Simulation summary

crystal; space group; theory; result
IrMg2BiO8; #65; hybrid DFT (HSE06); "theoretical smallest valence-to-conduction band separation at the same k-point 1.09 eV; theoretical band gap in the presence of spin-orbit coupling 0.61 eV; theoretical Eg^dir (with SOC) 1.12 eV"
La3Ag2In; P-3m1; DFT (r2SCAN); "plasma energy 2.54 eV; Fermi velocity vF (rms) 3.10 ×10⁵ m/s; ρ·λ 27.3 ×10⁻¹⁶ Ω m²; ħω_p,min 2.38 eV; largest principal plasma frequency 2.61 eV; product of resistivity and electron mean free path along the most favourable axis 26.2 ×10⁻¹⁶ Ω m²"
Bi2In5Te; #8; r2SCAN+rVV10; "main component Vzz of the EFG tensor at Bi 23.2 ×10²¹ V/m²; ηQ(Bi) 0.64; Bi quadrupolar coupling magnitude 236 MHz; highest Bi NQR frequency 38.0 MHz; main component Vzz of the EFG tensor at Te -5.74 ×10²¹ V/m²; ηQ(Te) 0.18"
OsMg2LiH7; #194; DFT (r2SCAN); "NN Os–H separation 1.69 Å; NN Mg–H separation 1.85 Å; NN Li–H separation 2.12 Å"
Bi3MoO7; C2; r2SCAN+U shifted to the HSE06 gap; "principal refractive index at 589 nm (axis close to the bc-plane normal) 2.79; refractive index nb at 589 nm 2.84; n(589 nm) at 4° from c 3.18"
Zr5Te4; I4/m; DFT (r2SCAN); bulk modulus K 72 GPa
Pd4Cu3YO12; #204; r2SCAN+U; "small-sphere absorption in water over the 400–700 nm range 14 μm²/μm³; small-sphere absorption in water over the 700–1350 nm range 3.2 μm²/μm³"
CuK2Rb3Sb2; #166; r2SCAN+rVV10 shifted to the HSE06 gap; "refractive index perpendicular to the c axis at 589 nm 2.84; refractive index along the c axis at 589 nm 3.67"
AlPd12Mn3; #123; DFT (r2SCAN); magnetization M 0.92 Bohr magnetons per atom
In3NiCa2; #25; DFT (r2SCAN); "average partial charge on calcium by Bader partitioning 1.36 e; average partial charge on nickel by Bader partitioning -0.78 e; average partial charge on indium by Bader partitioning -0.64 e"
Cu2Pt5Ni2; #12; DFT (r2SCAN); theoretical Eg 0.00 eV
MgNiMnO9P2; #62; r2SCAN+U; volume per atom 10.8 Å³/atom